Calculated properties

At the r²SCAN level, the (0001) surface plane of TiZn3 intermetallic (space group P63/mmc) (10.7 Å film) shows a workfunction of 4.02 eV. At the PBEsol level, In2Ga3N3As2 (space group Cm) shows a volume per atom of 16.7 Å³ per atom. At the PBEsol level, a Hf-for-Sc substitution (Hf_Sc) in CrO8SbSc2 (space group Cmmm) (1 in 8) shows a substitutional energy of -1.33 eV. At the HSE06 level, CoNi4Cu intermetallic (space group P4/mmm) (remark: doubtful: the cells may be in different spin or electronic states, so their differences needn't come from the stated change) shows a density of states N(E) averaged over approximately EF ± 0.2 eV of 0.455 states/eV per atom, a spin polarisation in the vicinity of the Fermi level of -53.14 % and a maximum spin magnetic moment on a single atom of 2.093 μB. At the rev-vdW-DF2 level, Ti3NiAg2Al15 (space group Cm) shows a density of states N(E) averaged over approximately EF ± 0.4 eV of 0.498 states/eV per atom. At the PBEsol level, the (110) surface plane of MnRh2Ga intermetallic (space group Fm-3m) (8.4 Å film) shows a magnetic moment per atom of 1.02 μB per atom. At the PBEsol+DMFT level, BaCu3O4 (space group Cmmm) shows a largest long-lived d-shell local moment in the paramagnetic state of 0.447 μB and a max. instantaneous d moment of 0.905 μB. At the r²SCAN+D3(BJ) level, As substituting for Se (site 1 of 5) in Nb2Mo2S3Se5 (space group Cm) (1 in 15) shows a substitutional energy of 1.56 eV. At the GFN1-xTB (tight binding) level, a neutral Mo vacancy defect (Vac_Mo) in C4MoSi3 (space group Pmm2) (32-atom cell) shows a density of states N(E) averaged over approximately EF ± 0.4 eV of 0.367 states/eV per atom. At the BEEF-vdW level, the (001) surface plane of Au5Ag6Zn intermetallic (space group Immm) (12.0 Å film) shows a workfunction of 4.74 eV. At the LDA level, Cl substituting for Te (site 3 of 3) in Mo4S2Se3Te3 (space group P1) (1 in 6) (remark: doubtful: it includes the strain energy of another functional's geometry) shows a substitutional energy of -0.07 eV. At the PET-OMat-S (machine-learned potential) level, a Sn-for-Al substitution (Sn_Al) in Ti5ZnAl2 intermetallic (space group C2/m) (1 in 8) shows a substitutional energy of 0.31 eV.